Simulation summary

## baddeleyite-type hafnium oxide, N-Si pair (Nᵢ–Si_Hf), charge +2, spin 1/2, about C1 symmetry, nucleus: Hf with 7 O at 2.01 to 2.31 Å, 3.18 Å from the atom with the most spin
r2SCAN on HSE06 geometries results
site spin magnetisation (Voronoi-cell integration): 0.013 electrons

## amorphous In-Ga oxide (In:Ga = 3:1), O atom (bonded to 3 In; 3.61 Å from the defect) at an O vacancy with one H 2.6 Å away (charge -1; as H on metal; the missing O was bonded to 3 In; the metals nearest to the vacant site are In at 1.6 Å, In at 2.2 Å, In at 2.5 Å, In at 2.8 Å and Ga at 3.0 Å)
LAK on r2SCAN geometries results
remark: such values missed their lab check; a learned potential made the glass; it may ionize in a larger cell; metals trap two of the electrons, and in HSE06 such forms are almost never as stable as charge +1
nuclear quadrupole coupling constant C_Q of ¹⁷O: 4.02 MHz

## CO on fluorinated α-Al₂O₃(0001) with a terminal F coverage of 5.1 nm⁻² and a bridging F coverage of 5.1 nm⁻², molecular adsorption, coverage 0.73 nm⁻²
r2SCAN+rVV10 results
length of the shortest adsorbate-to-surface C-Al bond: 2.25 Å
largest change in C–O bond distance upon adsorption: -0.008 Å

## amorphous Ga-Zn oxide (Ga:Zn = 2:1), O atom (bonded to 2 Ga and 1 Zn at 1.84 to 1.90 Å), defect-free, quenched sample 7
r²SCAN results
remark: such values missed their lab check; a learned potential made the glass
nuclear quadrupole coupling constant C_Q of ¹⁷O: 5.39 MHz
asymmetry parameter η of the electric field gradient tensor: 0.06

## layered hexagonal AlN co-doped with 25 cat% Zn and 8.33 cat% Mo, held flat, fully relaxed, single Al₃₂Zn₁₂Mo₄N₄₈ SQS
r2SCAN+rVV10 results
remark: the same calculation in HSE06 missed its lab check; a structure wasn't relaxed in its final electronic state; an electronic state is unsure; a structure has almost no gap, so the k-mesh may be too coarse
computed band gap (counting any defect levels): 0.00 eV

## amorphous In-Ga oxide (In:Ga = 1:1), O atom (bonded to 1 In and 2 Ga; 3.58 Å from the defect) at an O vacancy with one H 2.1 Å away (charge -1; as H on metal; the missing O was bonded to 2 In and 1 Ga; the metals nearest to the vacant site are Ga at 1.6 Å, In at 2.0 Å, In at 2.2 Å, In at 3.7 Å and Ga at 3.7 Å)
HSE06 on r2SCAN geometries results
remark: such values missed their lab check; a learned potential made the glass; it may ionize in a larger cell; metals trap two of the electrons, and in HSE06 such forms are almost never as stable as charge +1
nuclear quadrupole coupling constant C_Q of ¹⁷O: 5.48 MHz

## perovskite BaTiO3 with 1 Al for Ti and 1 Nb for Ti in 8 formula units, lowest arrangement found, stress-free, space group Cm, pseudocubic axes a ≤ b ≤ c
LDA results
remark: the same calculation in r2SCAN+rVV10 missed its lab check; the cell is polar, so this may be a frozen ferroelectric's response
frequency of the soft mode polarized along a: 124 1/cm
soft-mode frequency (E ∥ b): 122 1/cm
c-axis soft-mode frequency: 122 1/cm
Δε_soft/ε_ion along a: 0.15
fraction of the b-axis ionic permittivity due to the soft mode: 0.26
soft-mode fraction of the ionic dielectric constant along c: 0.26

## OH-terminated α-cristobalite SiO₂(101) with 4.9 single Si-OH groups per nm², band of the O-H stretch of weakly hydrogen-bonded OH bonded to B (one mode per cell) at the reacting site before the step B-O-H* + Hf(NMe2)4 → B-O-Hf(NMe2)3* + HNMe2 (earlier: BCl3 binds at O-H and loses Cl as HCl, then H2O replaces the grafted group's Cl with OH, releasing HCl (twice)), 1.6 nm² surface cell
r2SCAN+rVV10 results
remark: such values missed their lab check in r2SCAN+rVV10
ν̃_harm: 3730 1/cm
harmonic vibrational frequency upon H-to-D isotopic substitution: 2715 1/cm

## In-Ga-Zn oxide (amorphous, 1:3:6 metal atomic ratio), Ga atom (with a share of the trapped electrons; neighbours O at 1.86, 1.87 and 1.87 Å; nearest metal Zn at 2.61 Å; 1.63 Å from the defect) at an O vacancy (charge 0; the missing O was bonded to 1 Ga and 3 Zn; nearest metals Ga at 1.6 Å, Zn at 1.7 Å, Zn at 1.8 Å, Zn at 2.7 Å and Zn at 3.0 Å)
r²SCAN results
remark: a learned potential made the glass
increase in s-electron count within the atomic sphere relative to the same atom without the defect: 0.07

## the reaction HCOOH* → HCO* + OH* on Ir(111) precovered with 3.9 CO per nm², 1.03 nm² cell
RPBE//rev-vdW-DF2 results
reverse activation energy relative to the separately adsorbed products: 0.24 eV
difference in gas-referenced transition-state energy between the covered and clean surfaces (covered − clean): 0.39 eV

## reaction Ru(C2H5)Cp(CO)2* → Ru(cyclo[CCHCHCHCH])(C2H5)(CO)2* + H* on Ru(10-15) precovered with 4.1 C2H5 per nm², supercell area of 1.69 nm²
optB88-vdW//rev-vdW-DF2 results
remark: the same calculation in rev-vdW-DF2 missed its lab check on clean surfaces' barriers; the barrier may be far too high, as the path may not begin at the reactant's lowest pose
activation barrier relative to the adsorbed reactant: 0.74 eV

## zirconium diboride [No. 191], F at a vacancy trap on the Zr sublattice, nearest neighbors of F: 1 B
r²SCAN results
energy quantum of the softest of the three localised fluorine vibrations with the host held fixed: 43 meV
F vibrational energy ħω (middle of three modes, frozen host lattice): 48 meV
ħω_max of the three F modes (fixed host): 48 meV